SevenNet-l3i5+D3(BJ) (machine-learned potential) gives orthorhombic BeZnI4 [I222, no. 23] a shear modulus (Hill average) of 5.30 GPa, a Young's modulus (Hill average) of 13.38 GPa and a Poisson's ratio (Hill average) of 0.263.
PET-MAD-S 1.6 (machine-learned potential) predicts that tetragonal MgCuAl [I4mm, no. 107] has a lowest optical phonon at the zone centre (negative if imaginary) of 194.9 cm⁻¹.
PBEsol gives cubic NbCoCu4 [F-43m, no. 216] a formation energy of 0.08 eV per atom.
r2SCAN gives monoclinic La2Ag3In [Cm, no. 8] a formation energy of -0.40 eV per atom.
optB86b-vdW gives rhombohedral Pb2IrBiO6 [R-3, no. 148] a density of states within about 0.2 eV of the Fermi level of 0.518 states/eV per atom.
HSE12 gives tetragonal CuAlSiSe4 [I-4, no. 82] a computed band gap of 3.43 eV.
SCAN predicts that tetragonal MgTa2Sn [P4/mmm, no. 123] (at the lattice parameters of MgZr2Sn) has a density of states within about 0.2 eV of the Fermi level of 0.506 states/eV per atom and a mean Fermi velocity of 4.462 10⁵ m/s.
r2SCAN gives triclinic As4O7 [P-1, no. 2] an electron effective mass of 1.38 electron masses.